OH-terminated α-cristobalite SiO2(101) with 4.9 single Si-OH groups per nm², gain peak (mostly the antisymmetric C-H stretch of CH3 bonded to Si) in the infrared difference spectrum (after less before, reacting groups only, field normal to the surface, 20 cm-1 line width) of the step Hf-O-H* + SiMe3(NMe2) → Hf-O-SiMe3* + HNMe2 (earlier: HfCl4 binds at O-H and loses Cl as HCl, then H2O replaces the grafted group's Cl with OH, releasing HCl (three times)), 1.6 nm² supercell by r2SCAN+rVV10 (remark: not checked against measurements; the product may have lower forms) → IR intensity gain per cell, expressed as a single line of equal peak height 8.3 km/mol
bare Ru(0001), gain peak (mostly the symmetric C-H stretch of CH2 bonded to O and Ru) in the infrared difference spectrum (after less before, reacting groups only, field normal to the surface, 20 cm-1 line width) of the step OMe* → H2C=O* + H* (earlier: OMe is adsorbed alone), 1.0 nm² cell by r2SCAN+rVV10 (remark: not checked against measurements; the product may have lower forms) → IR intensity gain per cell, expressed as a single line of equal peak height 8.0 km/mol